Within r2SCAN on r2SCAN+rVV10 geometries, a surface Mo atom (bonded to 10 Mo, and to C of the adsorbate; level with the adsorbate-free surface's top heavy atom; one of 2 alike) beside intact adsorbed benzotriazole on clean (110) surface of molybdenum (coverage 0.89 per nm²) is found to have an initial-state Bader charge of Mo (no core hole) of 0.10 e, a Bader charge on Mo in the core-hole state, including the charge of the hole of -0.34 e and a max–min spread in initial-state Mo 3d5/2 chemical shifts among like atoms of 0.22 eV.
Within DFT-r2SCAN, Mo-for-Ti substitution in amorphous TiB2 (mean over sites) (remark: a learned potential made the glass) is found to have an atoms-in-molecules (AIM) charge on Mo of 0.68 e, an atomic volume of Mo from Bader analysis of 14.1 Å³, an atomic magnetic moment of Mo of 0.0 μ_B and a NN distance around Mo of 2.24 angstrom.
Within r2SCAN on r2SCAN+rVV10 geometries, a Mo atom (in F4HMoO; bonded to 4 F and O, and to 2 O of the surface) of the adsorbed product of the step O-MoF5* + H2O → O-MoF4(OH)* + HF (earlier: MoF6 binds at O-H and loses F as HF) on hydroxylated monoclinic HfO2(-111), with 2.3 terminal OH and 2.3 bridging OH per nm² (coverage 0.76 per nm²) (remark: the product may have lower forms) is found to have an initial-state Bader charge of Mo (no core hole) of 2.94 e.